According to r2SCAN, scandium at the Σ13 (510)[001] symmetric tilt boundary of body-centered cubic Mo (substituting for Mo 1.3 Å from the boundary plane, one solute atom per 0.76 nm²) (remark: this method missed its lab check) has a ΔE_seg (bulk Mo substitutional reference, negative = exothermic segregation) of 0.05 eV.